First-principles data

| crystal | space group | case | functional | remark | result |
|---|---|---|---|---|---|
| NbSn2 | I4/mmm | (100)-oriented surface, 9.1 Å thick | DFT (r2SCAN) | - | density of states within about 0.2 eV of the Fermi energy 0.750 states/eV per atom |
| VNi | Pnma | Ti replacing vanadium (10-fold site), site fraction 1/16 | DFT (PBEsol) | - | density of states within about 0.4 eV of the Fermi energy 1.014 states/eV per atom |
| Ir2ZnAl | P4/mmm | neutral vacant Ir site, 32 atoms per supercell, pure elements as reference | DFT (r2SCAN) | - | defect formation enthalpy ΔH_f 1.77 eV |
| Cr2Fe | Fmmm | - | DFT (r2SCAN) | - | total magnetic moment per atom 0.71 μB per atom |
| CaCu2Al2 | P4/nmm | (100)-oriented surface, 6.2 Å thick | AM05 | doubtful | density of states within about 0.2 eV of the Fermi energy 0.470 states/eV per atom |
| K4PdAs2 | R-3m | - | PBEsol+DMFT | - | calculated electronic band gap 0.00 eV |
| CdHg6SeTe6 | Imm2 | - | DFT (PBEsol) | - | V/N 33.5 A^3/atom |
| Ti2RuB2 | P4/mbm | neutral Ru-on-Ti antisite, 30-atom cell | DFT (r2SCAN) | - | density of states within about 0.4 eV of the Fermi energy 0.382 states/eV per atom |
| Cu4Ge2Se5S | P1 | - | DFT (r2SCAN) | - | ΔH_mix relative to Cu2GeSe3 (Cc) and Cu2GeS3 (Cc) 11.34 meV atom⁻¹ |
| La2Fe2Al2C | C2/m | (010)-oriented surface, 10.5 Å thick | DFT-LDA | - | density of states within about 0.2 eV of the Fermi energy 0.878 states/eV per atom |
| Ca2Ni4AlSi3 | P-4m2 | neutral H in an interstitial position, 30-atom supercell | MVS | - | density of states within about 0.4 eV of the Fermi energy 0.575 states/eV per atom |
| hexagonal Ti5Si3 | - | In replacing Si, site fraction 1/12 | DFT (PBEsol) | - | density of states within about 0.4 eV of the Fermi energy 0.716 states/eV per atom |
| Mn2Fe5Co | P3m1 | (11-20)-oriented surface, 4.9 Å thick | hybrid DFT (HSE06) | doubtful: the cells may differ in a second way, such as a distortion that only some of them made, so their differences needn't come from the stated change | total magnetic moment per atom 3.07 μB per atom |
| Ca4Zr3TaN8 | R-3m | O replacing N (next to 3 Ca and 3 Zr), site fraction 1/16 | hybrid DFT (HSE06) | - | density of states within about 0.4 eV of the Fermi energy 0.145 states/eV per atom |
| Zr2PtNiGe4 | Pm | Sb replacing Ge (next to 2 Ni and 1 Pt), site fraction 1/16 | DFT (PBEsol) | - | density of states within about 0.4 eV of the Fermi energy 0.517 states/eV per atom |
| HfSnPtS6 | P3m1 | neutral S vacancy (site 1 of 6), 36-atom cell, from the pure elements | DFT (r2SCAN) | doubtful: it includes the strain energy of another functional's geometry | defect formation enthalpy ΔH_f 2.18 eV |